{"compound": "Ba4LaS5", "space_group": "I4/m, tetragonal", "method": "r2SCAN+rVV10", "real relative permittivity (n² − k²) at 633 nm": 2.9, "imaginary relative permittivity (2nk) at 633 nm": 0.24}